First-principles data

At the BEEF-vdW on rescaled rev-vdW-DF2 geometries level, atomic C on the stepped Ru(101̄5) surface (1.0 × 10¹⁴ C atoms/cm², lowest-energy position) (remark: the same calculation in rev-vdW-DF2 missed its lab check on pure metals) shows a C adsorption energy relative to gas-phase CH₄ − 2 H₂ (negative = exothermic) of 1.20 eV.
According to HSE06-D3(BJ) on r2SCAN+rVV10 geometries, one CH₄ molecule on isolated monolayer h-BN perforated by a ten-atom, two-ring pore with 8 edge atoms each passivated by one H (relaxed defect not equivalent on both faces, the upper face chosen by convention) (remark: r2SCAN+rVV10 missed its lab check on the few such cases measured) has an adsorption energy (in its physisorption well on the upper side on the way in, negative if bound) of -0.111 eV.
According to r2SCAN+rVV10, the reaction GaCl(g) → GaCl* (adsorption of a growth species) on bare InP(111)A(2×2) slab (1.80 nm² surface cell) (remark: not checked against measurements) has an adsorption energy (negative values indicate binding) of -1.50 eV.
At the BEEF-vdW on rescaled rev-vdW-DF2 geometries level, atomic H on the Si-terminated hexagonal MoSi2(10-11) surface (1.4 × 10¹⁴ H atoms/cm², lowest-energy position) (remark: the same calculation in rev-vdW-DF2 missed its lab check on pure metals) shows a H binding energy on the surface relative to half a gas-phase H₂ molecule (negative if exothermic) of -0.33 eV.
At the HSE06-D3(BJ)//r2SCAN+rVV10 level, the reaction GaH(g) → GaH* (adsorption of a growth species) on hydrogen-terminated InN(0001̄) surface (H-covered to 0.75 monolayer, 1.30 nm² periodic surface cell) (remark: not checked against measurements) shows an adsorption energy (negative values indicate binding) of -1.72 eV.
At the BEEF-vdW on rescaled rev-vdW-DF2 geometries level, F adsorbed on Rh(110) (1.6 × 10¹⁴ F atoms/cm², lowest-energy position) (remark: the same calculation in rev-vdW-DF2 missed its lab check on pure metals) shows an adsorption energy of F from gaseous HF with release of ½ H₂(g), negative for exothermic adsorption of -0.20 eV.
At the RPBE-D3(0) on r2SCAN+rVV10 geometries level, one He atom on a free-standing trigonal prismatic (1H) MoSe₂ monolayer with one top-plane Se atom removed (remark: r2SCAN+rVV10 missed its lab check on the few such cases measured) shows an energy of the upper-side physisorbed state relative to the separated gas and sheet, negative if bound of -0.031 eV.
According to rev-vdW-DF2//r2SCAN+rVV10, the reaction As4(g) → As4* (adsorption of a growth species) on clean GaSb(110) surface (1.58 nm² surface cell) (remark: not checked against measurements) has an adsorption energy (negative values indicate binding) of -0.71 eV.
According to RPBE-D3(0) on r2SCAN+rVV10 geometries, one NO molecule on free-standing monolayer 1H-MoS2 with a vacancy of one Mo and all its six S neighbours (remark: r2SCAN+rVV10 missed its lab check on the few such cases measured; the molecule can also react with the sheet) has an E(physisorbed system) − E(clean surface) − E(free adsorbate) of -0.174 eV.
According to RPBE-D3(0) on r2SCAN+rVV10 geometries, one H2 molecule on free-standing graphene with a divacancy whose 4 rim atoms each carry one H (remark: r2SCAN+rVV10 missed its lab check on the few such cases measured) has an E(physisorbed system) − E(clean surface) − E(free adsorbate) of -0.079 eV.
At the RPBE on rescaled rev-vdW-DF2 geometries level, C_ad on RuAl(110) (mixed Al/Ru termination) (1.3 × 10¹⁴ C atoms/cm², lowest-energy position) (remark: the same calculation in rev-vdW-DF2 missed its lab check on pure metals) shows a C adsorption energy relative to gas-phase CH₄ − 2 H₂ (negative = exothermic) of 1.51 eV.
According to rev-vdW-DF2, C_ad on NiSi(010) (mixed Ni/Si termination) (b<a<c axes, C at 1.7 atoms per nm², energetically preferred site) (remark: this method missed its lab check on pure metals) has a C adsorption energy relative to gas-phase CH₄ − 2 H₂ (negative = exothermic) of 1.76 eV.
At the RPBE on rescaled rev-vdW-DF2 geometries level, S_ad on Ti₅Si₃(0001) (mixed Si/Ti termination) (2.1 × 10¹⁴ S atoms/cm², lowest-energy position) (remark: the same calculation in rev-vdW-DF2 missed its lab check on pure metals) shows a ΔE_ads for H₂S(g) + * → S* + H₂(g) (negative if exothermic) of -2.68 eV.
According to r2SCAN+rVV10, the reaction InCH3(g) → InCH3* (adsorption of a growth species) on clean InSb(110) surface (1.80 nm² surface cell) (remark: not checked against measurements) has an adsorption energy (negative values indicate binding) of -1.68 eV.
At the rev-vdW-DF2 on r2SCAN+rVV10 geometries level, one Ar atom on free-standing graphene with a divacancy whose 4 rim atoms each carry one H (remark: r2SCAN+rVV10 missed its lab check on the few such cases measured) shows an E(physisorbed system) − E(clean surface) − E(free adsorbate) of -0.120 eV.
At the rev-vdW-DF2//r2SCAN+rVV10 level, the reaction GaCH3(g) → GaCH3* (adsorption of a growth species) on hydrogen-terminated AlN(0001̄) surface (H-covered to 0.75 monolayer, 1.00 nm² periodic surface cell) (remark: not checked against measurements) shows an adsorption energy (negative values indicate binding) of -1.07 eV.